Relaxed structures from a DFT study of Re on Ga's site in GaAs (F-43m)

They can include metastable forms and reference structures, such as a clean host or a free molecule. Learned potentials proposed many of the starting structures, and made any amorphous part.

A periodic cell (As128Ga127Re, charge +1, net moment 1 μB), relaxed in HSE06:
256
Lattice="-11.3671 11.3671 11.3671 11.3671 -11.3671 11.3671 11.3671 11.3671 -11.3671" pbc="T T T"
Ga 11.341 8.513 -8.515
Ga 8.512 11.329 -8.512
As 7.1 7.101 -7.101
As 9.946 9.942 -7.091
As 7.114 12.792 -7.114
Ga 5.679 5.68 -5.679
Ga 11.36 5.683 -5.685
Ga 8.516 8.517 -5.673
Ga 14.202 8.526 -5.682
Ga 5.688 11.361 -5.688
As 7.1 4.26 -4.26
As 12.787 4.265 -4.266
As 4.26 7.104 -4.261
As 9.944 7.102 -4.259
As 7.103 9.946 -4.259
As 4.268 12.787 -4.268
Ga 17.04 2.85 -2.85
Ga 2.85 17.04 -2.851
Ga 5.684 2.841 -2.835
Ga 11.365 2.843 -2.843
Ga 2.838 5.689 -2.838
Ga 8.522 5.68 -2.838
Ga 14.205 5.687 -2.844
Ga 5.68 8.524 -2.838
Ga 11.364 8.524 -2.838
Ga 2.845 11.366 -2.845
Ga 8.525 11.366 -2.838
Ga 5.687 14.205 -2.845
As 1.385 1.393 -1.385
As 7.108 1.422 -1.42
As 12.786 1.422 -1.422
As 18.457 1.425 -1.421
As 4.256 4.262 -1.421
As 9.946 4.263 -1.42
As 15.626 4.265 -1.422
As 1.42 7.11 -1.42
As 7.101 7.102 -1.42
As 12.787 7.104 -1.42
As 4.262 9.947 -1.42
As 9.945 9.945 -1.419
As 1.422 12.786 -1.423
As 7.104 12.788 -1.42
As 4.264 15.625 -1.423
As 1.423 18.458 -1.424
Re -0.001 0 0
Ga 5.695 0 0
Ga 11.367 0 0
Ga 17.038 0 0
Ga 8.528 2.843 0.002
Ga 14.205 2.843 -0.002
Ga 2.851 2.854 0.026
Ga -0.001 5.694 0
Ga 5.681 5.684 0.007
Ga 11.367 5.684 0
Ga 2.842 8.529 0.002
Ga 8.523 8.524 0.001
Ga -0.001 11.367 0
Ga 5.683 11.367 0
Ga 2.842 14.205 -0.002
Ga -0.001 17.04 0
Ga 5.681 17.05 -0.007
Ga 2.851 19.88 -0.026
As 7.108 -1.422 1.421
As 12.786 -1.422 1.422
As -1.386 1.393 1.386
As 4.276 1.425 1.421
As 9.947 1.422 1.422
As 15.625 1.422 1.421
As 1.423 4.276 1.424
As 7.107 4.265 1.422
As 12.787 4.263 1.421
As -1.421 7.11 1.42
As 4.264 7.109 1.423
As 9.946 7.104 1.42
As 1.422 9.949 1.423
As 7.104 9.947 1.42
As -1.424 12.786 1.423
As 4.262 12.787 1.421
As 1.42 15.624 1.42
As -1.424 18.458 1.424
As 4.256 18.473 1.422
As 1.385 21.341 1.386
Ga 11.365 -2.843 2.844
Ga 8.528 0.001 2.842
Ga 14.205 -0.001 2.842
Ga 11.368 2.843 2.844
Ga 17.049 2.841 2.835
Ga -2.839 5.689 2.838
Ga 8.528 5.687 2.845
Ga 14.211 5.68 2.839
Ga 0.001 8.529 2.843
Ga 5.687 8.529 2.845
Ga 11.369 8.524 2.838
Ga -2.846 11.366 2.845
Ga 2.845 11.368 2.845
Ga 8.525 11.368 2.839
Ga -0.003 14.205 2.843
Ga 5.68 14.21 2.839
Ga 2.838 17.045 2.838
Ga 17.04 -2.85 2.851
Ga 2.854 0.038 2.855
Ga 5.693 2.85 2.851
Ga 0.025 2.854 2.852
Ga 2.85 5.694 2.851
Ga -2.851 17.04 2.851
As 7.1 -4.26 4.26
As 12.787 -4.265 4.266
As 4.252 -1.425 4.253
As 9.946 -1.42 4.262
As 15.626 -1.421 4.264
As 1.42 1.425 4.276
As 7.107 1.421 4.264
As 12.787 1.42 4.262
As -1.422 4.262 4.257
As 4.266 4.266 4.267
As 9.946 4.265 4.266
As 15.633 4.26 4.26
As -4.261 7.104 4.261
As 1.422 7.109 4.265
As 7.107 7.107 4.266
As 12.789 7.102 4.26
As -1.421 9.947 4.263
As 4.268 9.947 4.269
As 9.946 9.945 4.259
As -4.269 12.787 4.269
As 1.42 12.787 4.263
As 7.103 12.788 4.259
As -1.424 15.625 4.265
As 4.26 15.63 4.261
As 1.421 18.472 4.257
Ga 5.679 -5.68 5.679
Ga 11.36 -5.683 5.685
Ga 8.521 -2.838 5.679
Ga 14.205 -2.843 5.687
Ga -0.001 0 5.696
Ga 5.678 0.006 5.679
Ga 11.367 0 5.683
Ga -2.836 2.841 5.685
Ga 2.85 2.85 5.694
Ga 8.528 2.843 5.687
Ga 14.212 2.838 5.679
Ga -5.68 5.68 5.679
Ga 0.006 5.684 5.682
Ga 5.687 5.687 5.688
Ga 11.373 5.683 5.685
Ga -2.839 8.524 5.681
Ga 2.844 8.529 5.688
Ga 8.531 8.526 5.683
Ga -5.689 11.361 5.689
Ga -0.001 11.367 5.684
Ga 5.688 11.373 5.689
Ga -2.846 14.205 5.688
Ga 2.838 14.21 5.681
As 7.1 -7.101 7.101
As 12.788 -7.105 7.11
As 4.259 -4.26 7.101
As 9.943 -4.258 7.102
As 1.42 -1.422 7.109
As 7.098 -1.42 7.099
As 12.787 -1.42 7.104
As -1.421 1.422 7.109
As 4.263 1.421 7.108
As 9.946 1.42 7.104
As -4.261 4.26 7.101
As 1.422 4.265 7.108
As 7.106 4.263 7.106
As 12.79 4.258 7.102
As -7.101 7.101 7.101
As -1.421 7.102 7.101
As 4.265 7.107 7.107
As 9.945 7.105 7.11
As -4.26 9.946 7.103
As 1.42 9.947 7.105
As 7.114 9.942 7.115
As 12.787 9.942 7.091
As -7.115 12.792 7.115
As -1.421 12.788 7.105
As 4.259 12.788 7.103
Ga 11.341 -8.513 8.515
Ga 8.516 -5.673 8.516
Ga 5.679 -2.838 8.522
Ga 11.364 -2.838 8.525
Ga 2.841 0.001 8.529
Ga 8.521 0.001 8.522
Ga 0.001 2.843 8.529
Ga 5.686 2.843 8.529
Ga 11.369 2.838 8.525
Ga -2.839 5.68 8.523
Ga 2.844 5.687 8.529
Ga 8.528 5.678 8.529
Ga -5.674 8.517 8.517
Ga 0.001 8.524 8.524
Ga 5.682 8.526 8.532
Ga 11.392 8.513 8.515
Ga -8.513 11.329 8.513
Ga -2.839 11.366 8.525
Ga 2.838 11.368 8.525
Ga 8.512 11.405 8.513
As 9.943 -7.091 9.943
As 7.102 -4.258 9.944
As 4.262 -1.42 9.947
As 9.944 -1.419 9.944
As 1.421 1.422 9.948
As 7.104 1.42 9.947
As -1.421 4.263 9.947
As 4.265 4.265 9.947
As 9.946 4.257 9.947
As -4.26 7.102 9.945
As 1.42 7.104 9.947
As 7.11 7.106 9.946
As -7.091 9.943 9.947
As -1.42 9.945 9.945
As 4.258 9.945 9.947
As 9.981 9.974 9.982
Ga 8.515 -8.513 11.341
Ga 5.685 -5.683 11.36
Ga 2.843 -2.843 11.366
Ga 8.524 -2.838 11.365
Ga -0.001 0 11.367
Ga 5.683 0 11.367
Ga -2.844 2.843 11.366
Ga 2.843 2.843 11.368
Ga 8.524 2.838 11.369
Ga -0.001 5.684 11.367
Ga 5.685 5.683 11.374
Ga -2.839 8.524 11.365
Ga 2.838 8.524 11.369
Ga 8.515 8.513 11.393
As 7.11 -7.105 12.789
As 4.265 -4.265 12.787
As 1.421 -1.422 12.787
As 7.104 -1.42 12.788
As -1.423 1.422 12.787
As 4.262 1.42 12.787
As -4.267 4.265 12.787
As 1.42 4.263 12.787
As 7.102 4.258 12.79
As -1.421 7.104 12.788
As 4.259 7.102 12.789
As 7.09 9.943 12.788
Ga 5.686 -2.843 14.206
Ga 2.841 -0.001 14.206
Ga -0.003 2.843 14.206
Ga 5.679 2.838 14.212
Ga -2.845 5.687 14.206
Ga 2.838 5.68 14.212
Ga -5.683 8.526 14.202
As 4.263 -1.421 15.627
As 1.42 1.422 15.626
As -1.423 4.265 15.627
As 4.259 4.26 15.633
Ga 2.85 -2.85 17.04
Ga -0.001 0 17.038
Ga -2.851 2.85 17.04
Ga 2.834 2.841 17.05
As -1.421 1.425 18.458

A periodic cell (As128Ga127Re), relaxed in HSE06:
256
Lattice="-11.3671 11.3671 11.3671 11.3671 -11.3671 11.3671 11.3671 11.3671 -11.3671" pbc="T T T"
Ga 11.359 8.527 -8.527
Ga 8.527 11.359 -8.527
As 7.103 7.103 -7.103
As 12.787 7.108 -7.108
As 9.944 9.944 -7.1
As 7.108 12.788 -7.108
Ga 5.682 5.683 -5.682
Ga 11.365 5.686 -5.685
Ga 8.523 8.523 -5.681
Ga 5.685 11.365 -5.685
As 7.103 4.261 -4.261
As 12.787 4.265 -4.265
As 4.261 7.103 -4.261
As 9.945 7.103 -4.261
As 7.103 9.945 -4.261
As 4.264 12.787 -4.264
Ga 5.682 2.84 -2.84
Ga 11.367 2.843 -2.843
Ga 17.048 2.844 -2.843
Ga 2.84 5.683 -2.84
Ga 8.524 5.682 -2.841
Ga 14.208 5.685 -2.843
Ga 5.682 8.524 -2.841
Ga 11.367 8.525 -2.842
Ga 2.842 11.367 -2.842
Ga 8.525 11.367 -2.842
Ga 5.685 14.208 -2.842
Ga 2.843 17.048 -2.843
As 1.385 1.385 -1.385
As 7.104 1.42 -1.42
As 12.788 1.421 -1.421
As 18.467 1.423 -1.423
As 4.259 4.259 -1.42
As 9.946 4.262 -1.42
As 15.628 4.264 -1.422
As 1.42 7.105 -1.42
As 7.102 7.102 -1.42
As 12.787 7.105 -1.421
As 4.262 9.946 -1.42
As 9.945 9.946 -1.421
As 1.421 12.788 -1.421
As 7.105 12.788 -1.421
As 4.263 15.628 -1.422
As 1.423 18.467 -1.423
Re 0 0 0
Ga 5.683 0 0
Ga 11.367 0 0
Ga 17.051 0 0
Ga 2.839 2.84 0.008
Ga 8.525 2.842 0
Ga 14.209 2.842 0
Ga 0 5.683 0
Ga 5.681 5.681 0.002
Ga 11.367 5.684 0
Ga 2.841 8.525 0
Ga 8.524 8.524 0
Ga 0 11.367 0
Ga 5.683 11.367 0
Ga 2.842 14.209 0
Ga 0 17.051 0
As 1.385 -1.386 1.385
As 7.105 -1.42 1.42
As 12.788 -1.421 1.421
As 18.466 -1.423 1.423
As -1.386 1.386 1.386
As 4.267 1.423 1.423
As 9.946 1.421 1.421
As 15.629 1.42 1.421
As 1.423 4.267 1.423
As 7.105 4.263 1.422
As 12.788 4.262 1.421
As -1.421 7.105 1.42
As 4.263 7.106 1.422
As 9.946 7.105 1.421
As 1.421 9.946 1.421
As 7.104 9.947 1.421
As -1.422 12.788 1.422
As 4.262 12.788 1.421
As 1.42 15.629 1.421
As -1.423 18.467 1.423
Ga 5.683 -2.84 2.84
Ga 11.367 -2.843 2.843
Ga 17.048 -2.844 2.844
Ga 2.839 0.008 2.84
Ga 8.525 0 2.842
Ga 14.209 0 2.842
Ga 0.007 2.84 2.84
Ga 5.685 2.844 2.844
Ga 11.367 2.843 2.843
Ga 17.051 2.84 2.84
Ga -2.841 5.683 2.84
Ga 2.843 5.686 2.844
Ga 8.526 5.685 2.843
Ga 14.209 5.682 2.841
Ga 0 8.525 2.842
Ga 5.685 8.526 2.843
Ga 11.367 8.525 2.842
Ga -2.843 11.367 2.843
Ga 2.842 11.367 2.843
Ga 8.525 11.367 2.842
Ga 0 14.209 2.842
Ga 5.682 14.21 2.841
Ga -2.844 17.048 2.844
Ga 2.84 17.051 2.84
As 7.103 -4.262 4.262
As 12.787 -4.265 4.265
As 4.259 -1.42 4.259
As 9.946 -1.421 4.262
As 15.628 -1.422 4.264
As 1.423 1.423 4.267
As 7.106 1.422 4.264
As 12.788 1.421 4.262
As -1.421 4.259 4.259
As 4.263 4.264 4.264
As 9.947 4.265 4.265
As 15.631 4.262 4.262
As -4.262 7.103 4.262
As 1.422 7.106 4.264
As 7.105 7.105 4.264
As 12.789 7.104 4.261
As -1.421 9.946 4.262
As 4.264 9.947 4.265
As 9.946 9.947 4.262
As -4.265 12.787 4.265
As 1.42 12.788 4.262
As 7.103 12.789 4.261
As -1.422 15.628 4.264
As 4.261 15.631 4.262
Ga 5.683 -5.683 5.683
Ga 11.365 -5.686 5.686
Ga 2.84 -2.84 5.683
Ga 8.524 -2.841 5.682
Ga 14.208 -2.843 5.685
Ga 0 0 5.683
Ga 5.681 0.002 5.681
Ga 11.367 0 5.684
Ga -2.841 2.84 5.683
Ga 2.843 2.844 5.686
Ga 8.526 2.843 5.685
Ga 14.209 2.841 5.682
Ga -5.683 5.683 5.683
Ga 0.002 5.681 5.682
Ga 5.684 5.684 5.684
Ga 11.369 5.686 5.686
Ga -2.841 8.525 5.682
Ga 2.842 8.526 5.685
Ga 8.527 8.527 5.684
Ga -5.686 11.365 5.686
Ga 0 11.367 5.684
Ga 5.685 11.369 5.686
Ga -2.843 14.208 5.685
Ga 2.841 14.21 5.682
As 7.103 -7.103 7.104
As 12.787 -7.108 7.108
As 4.261 -4.262 7.103
As 9.945 -4.261 7.104
As 1.42 -1.42 7.105
As 7.102 -1.42 7.103
As 12.787 -1.421 7.105
As -1.421 1.42 7.105
As 4.263 1.422 7.106
As 9.946 1.421 7.105
As -4.262 4.262 7.103
As 1.422 4.264 7.106
As 7.105 4.264 7.106
As 12.789 4.261 7.104
As -7.104 7.103 7.104
As -1.421 7.103 7.103
As 4.264 7.105 7.106
As 9.946 7.108 7.108
As -4.262 9.945 7.104
As 1.421 9.947 7.105
As 7.108 9.947 7.108
As -7.108 12.787 7.108
As -1.421 12.788 7.105
As 4.261 12.789 7.104
Ga 11.359 -8.527 8.527
Ga 8.523 -5.681 8.524
Ga 5.682 -2.841 8.525
Ga 11.367 -2.842 8.525
Ga 2.842 0 8.525
Ga 8.524 0 8.524
Ga 0 2.842 8.525
Ga 5.685 2.843 8.526
Ga 11.367 2.842 8.525
Ga -2.841 5.682 8.525
Ga 2.842 5.685 8.526
Ga 8.527 5.684 8.527
Ga -5.682 8.523 8.524
Ga 0 8.524 8.525
Ga 5.684 8.527 8.527
Ga 11.374 8.527 8.527
Ga -8.528 11.359 8.528
Ga -2.842 11.367 8.525
Ga 2.842 11.367 8.525
Ga 8.527 11.375 8.527
As 9.944 -7.1 9.944
As 7.103 -4.261 9.945
As 4.262 -1.42 9.946
As 9.945 -1.421 9.946
As 1.421 1.421 9.946
As 7.105 1.421 9.947
As -1.421 4.262 9.946
As 4.264 4.265 9.947
As 9.946 4.262 9.947
As -4.262 7.104 9.945
As 1.421 7.105 9.947
As 7.108 7.108 9.947
As -7.1 9.944 9.944
As -1.421 9.946 9.946
As 4.262 9.947 9.947
As 9.982 9.982 9.982
Ga 8.527 -8.527 11.359
Ga 5.685 -5.686 11.365
Ga 2.842 -2.843 11.367
Ga 8.525 -2.842 11.367
Ga 0 0 11.367
Ga 5.683 0 11.367
Ga -2.843 2.843 11.367
Ga 2.842 2.843 11.367
Ga 8.525 2.842 11.367
Ga -5.686 5.686 11.365
Ga 0 5.684 11.367
Ga 5.685 5.686 11.369
Ga -8.527 8.527 11.359
Ga -2.842 8.525 11.367
Ga 2.842 8.525 11.367
Ga 8.527 8.527 11.375
As 7.108 -7.108 12.788
As 4.264 -4.264 12.788
As 1.421 -1.421 12.788
As 7.104 -1.421 12.788
As -1.422 1.421 12.788
As 4.262 1.421 12.788
As -4.265 4.265 12.788
As 1.42 4.262 12.788
As 7.103 4.261 12.789
As -7.108 7.108 12.788
As -1.421 7.105 12.788
As 4.261 7.103 12.789
Ga 5.685 -2.843 14.208
Ga 2.841 0 14.209
Ga 0 2.842 14.209
Ga 5.682 2.841 14.21
Ga -2.843 5.685 14.208
Ga 2.841 5.682 14.21
As 4.263 -1.422 15.629
As 1.42 1.42 15.63
As -1.422 4.264 15.629
As 4.261 4.262 15.631
Ga 2.843 -2.844 17.049
Ga -2.844 2.844 17.049
Ga 0 0 17.051
Ga 2.84 2.84 17.052
As 1.423 -1.423 18.467
As -1.423 1.423 18.467

A periodic cell (As128Ga127Re, charge +1, net moment 1 μB), relaxed in DD-r2SCAN (8.6% exact exchange):
256
Lattice="-11.3151 11.3151 11.3151 11.3151 -11.3151 11.3151 11.3151 11.3151 -11.3151" pbc="T T T"
Ga 11.291 8.475 -8.473
Ga 8.474 11.291 -8.473
As 7.068 7.068 -7.069
As 12.73 7.076 -7.071
As 9.897 9.898 -7.059
As 7.076 12.73 -7.071
Ga 5.653 5.653 -5.654
Ga 11.308 5.658 -5.656
Ga 5.658 11.308 -5.656
Ga 8.477 8.478 -5.648
As 7.068 4.241 -4.241
As 12.728 4.246 -4.245
As 4.24 7.069 -4.241
As 9.898 7.07 -4.238
As 7.069 9.899 -4.238
As 4.245 12.729 -4.245
Ga 11.313 2.83 -2.83
Ga 16.962 2.837 -2.836
Ga 8.483 5.653 -2.825
Ga 14.14 5.661 -2.83
Ga 5.653 8.483 -2.825
Ga 11.313 8.486 -2.825
Ga 2.829 11.314 -2.83
Ga 8.485 11.313 -2.825
Ga 5.66 14.141 -2.83
Ga 2.837 16.963 -2.836
As 7.075 1.414 -1.415
As 12.728 1.415 -1.415
As 4.234 4.234 -1.419
As 9.901 4.243 -1.414
As 15.554 4.244 -1.415
As 1.413 7.076 -1.415
As 7.066 7.066 -1.413
As 12.728 7.072 -1.413
As 4.242 9.901 -1.414
As 9.898 9.899 -1.412
As 1.415 12.728 -1.415
As 7.071 12.729 -1.413
As 4.244 15.555 -1.415
Re -0.001 0 0
Ga 5.669 0 0
Ga 11.314 0 0
Ga 16.96 0 0
Ga 2.842 2.842 0.036
Ga 8.489 2.829 0.001
Ga 14.14 2.829 -0.001
Ga -0.001 5.669 0
Ga 5.653 5.653 0.006
Ga 11.314 5.657 0
Ga 2.828 8.489 0.001
Ga 8.483 8.483 0.002
Ga -0.001 11.315 0
Ga 5.657 11.315 0
Ga 2.828 14.141 -0.001
Ga -0.001 16.961 0
As 1.382 -1.383 1.39
As 7.075 -1.414 1.416
As 12.728 -1.415 1.416
As 18.373 -1.414 1.418
As -1.383 1.383 1.39
As 4.256 1.414 1.418
As 9.901 1.415 1.416
As 15.554 1.414 1.416
As 7.075 4.244 1.415
As 12.728 4.243 1.414
As 1.414 4.256 1.418
As -1.414 7.076 1.416
As 4.244 7.075 1.415
As 9.901 7.072 1.414
As 1.415 9.902 1.416
As 7.071 9.901 1.414
As -1.416 12.728 1.416
As 4.242 12.729 1.414
As 1.413 15.554 1.415
As -1.415 18.374 1.418
Ga 5.658 -2.822 2.828
Ga 11.313 -2.83 2.83
Ga 16.962 -2.837 2.837
Ga 2.84 0.024 2.842
Ga 8.489 0.002 2.83
Ga 14.14 -0.002 2.83
Ga 0.023 2.84 2.842
Ga 5.667 2.837 2.837
Ga 11.316 2.83 2.83
Ga 16.971 2.822 2.828
Ga -2.823 5.659 2.828
Ga 2.837 5.668 2.837
Ga 8.489 5.661 2.83
Ga 14.146 5.653 2.825
Ga 0.001 8.49 2.83
Ga 5.66 8.489 2.83
Ga 11.316 8.486 2.825
Ga -2.831 11.314 2.83
Ga 2.829 11.316 2.83
Ga 8.485 11.317 2.825
Ga -0.002 14.141 2.83
Ga 5.653 14.147 2.825
Ga -2.838 16.963 2.837
Ga 2.822 16.971 2.828
As 7.068 -4.241 4.241
As 12.728 -4.246 4.245
As 4.238 -1.415 4.244
As 9.901 -1.414 4.243
As 15.555 -1.416 4.246
As 7.074 1.416 4.246
As 12.728 1.414 4.243
As -1.416 4.239 4.244
As 4.246 4.247 4.246
As 9.901 4.246 4.245
As 15.561 4.241 4.241
As -4.241 7.069 4.241
As 1.415 7.075 4.246
As 7.073 7.073 4.244
As 12.731 7.07 4.239
As -1.415 9.901 4.243
As 4.245 9.901 4.245
As 9.901 9.901 4.238
As -4.246 12.729 4.245
As 1.413 12.729 4.243
As 7.069 12.732 4.239
As -1.416 15.555 4.246
As 4.24 15.561 4.241
As 1.417 1.417 4.256
Ga 5.653 -5.653 5.654
Ga 11.308 -5.658 5.656
Ga 2.825 -2.826 5.664
Ga 8.483 -2.826 5.655
Ga 14.14 -2.831 5.661
Ga -0.001 0 5.668
Ga 5.656 0.007 5.659
Ga 11.314 0 5.658
Ga -2.826 2.826 5.664
Ga 2.837 2.838 5.667
Ga 8.489 2.831 5.661
Ga 14.146 2.826 5.655
Ga -5.654 5.653 5.654
Ga 0.006 5.657 5.659
Ga 5.661 5.662 5.661
Ga 11.321 5.658 5.656
Ga -2.826 8.484 5.655
Ga 2.831 8.49 5.661
Ga 8.489 8.49 5.652
Ga -5.659 11.308 5.656
Ga -0.001 11.315 5.658
Ga 5.658 11.322 5.656
Ga -2.832 14.141 5.661
Ga 2.825 14.146 5.655
As 7.068 -7.068 7.069
As 4.241 -4.242 7.072
As 9.899 -4.24 7.07
As 1.413 -1.414 7.078
As 7.069 -1.414 7.07
As 12.729 -1.414 7.072
As -1.414 1.414 7.078
As 4.245 1.417 7.077
As 9.9 1.414 7.072
As -4.242 4.242 7.072
As 1.416 4.245 7.077
As 7.074 4.246 7.074
As 12.73 4.24 7.07
As -7.069 7.068 7.069
As -1.414 7.069 7.07
As 4.246 7.074 7.074
As 9.899 7.076 7.072
As -4.241 9.899 7.07
As 1.413 9.901 7.072
As 7.076 9.9 7.072
As -1.414 12.729 7.072
As 4.239 12.731 7.07
Ga 11.291 -8.475 8.473
Ga 14.137 -5.656 8.487
Ga 8.477 -5.647 8.479
Ga 5.654 -2.826 8.485
Ga 11.313 -2.825 8.485
Ga 2.829 0.002 8.49
Ga 8.484 0.001 8.485
Ga 0.001 2.83 8.49
Ga 5.661 2.832 8.49
Ga 11.316 2.825 8.485
Ga -2.826 5.654 8.485
Ga 2.831 5.662 8.49
Ga 8.492 5.656 8.487
Ga -5.648 8.478 8.479
Ga 0.001 8.485 8.485
Ga 5.656 8.493 8.487
Ga 11.338 8.475 8.473
Ga -8.475 11.291 8.473
Ga -2.826 11.313 8.485
Ga 2.825 11.317 8.485
Ga 8.474 11.339 8.473
Ga -5.657 14.137 8.487
As 9.9 -7.059 9.897
As 7.07 -4.24 9.901
As 4.243 -1.414 9.902
As 9.899 -1.413 9.9
As 1.416 1.416 9.903
As 7.072 1.414 9.901
As -1.414 4.243 9.902
As 4.248 4.249 9.902
As 9.901 4.239 9.9
As -4.24 7.071 9.901
As 1.413 7.072 9.901
As 7.08 7.081 9.896
As 12.729 7.059 9.897
As -7.059 9.901 9.897
As -1.414 9.9 9.9
As 4.239 9.901 9.9
As 9.932 9.932 9.926
As 7.058 12.729 9.897
Ga 8.472 -8.473 11.279
Ga 5.661 -5.662 11.309
Ga 2.831 -2.832 11.314
Ga 8.486 -2.826 11.314
Ga -0.001 0 11.315
Ga 5.657 0 11.315
Ga -2.832 2.832 11.314
Ga 2.831 2.832 11.317
Ga 8.486 2.826 11.316
Ga -5.662 5.662 11.309
Ga -0.001 5.658 11.315
Ga 5.661 5.662 11.322
Ga -8.473 8.473 11.279
Ga -2.826 8.486 11.314
Ga 2.825 8.486 11.316
Ga 8.472 8.473 11.352
As 7.08 -7.081 12.734
As 4.248 -4.249 12.729
As 1.416 -1.416 12.727
As 7.072 -1.414 12.729
As -1.417 1.416 12.727
As 4.243 1.414 12.729
As -4.249 4.249 12.729
As 1.413 4.243 12.729
As 7.07 4.24 12.73
As -7.081 7.081 12.734
As -1.414 7.072 12.729
As 4.239 7.071 12.73
Ga 5.661 -2.832 14.14
Ga 2.829 -0.002 14.14
Ga -0.002 2.83 14.14
Ga 5.654 2.826 14.145
Ga -2.832 5.662 14.14
Ga 2.825 5.654 14.145
As 4.245 -1.417 15.554
As 1.413 1.414 15.553
As -1.417 4.245 15.554
As 4.241 4.242 15.559
Ga 2.837 -2.838 16.963
Ga -0.001 0 16.963
Ga -2.838 2.838 16.963
Ga 2.825 2.826 16.967
As 1.417 -1.417 18.374
As -1.418 1.417 18.374
As 4.238 1.415 18.387
As 1.415 4.239 18.387
As 1.382 1.383 21.241
